PBEsol gives the wurtzite InN(112̄0) surface (No. 186) (film 9.0 angstroms in thickness) (remark: doubtful: it includes the strain energy of another functional's geometry) a surface energy of 1.41 J/m2. r2SCAN gives the Li₂SiO₃(110) surface (No. 36) (film 9.2 angstroms in thickness) a surface energy of 1.69 J/m2.